Calculated properties

LDA run on In2GaAl2As5 (R3m), (11-20) surface, 4.2 Å film finished: E_vac − E_CBM = 3.78 eV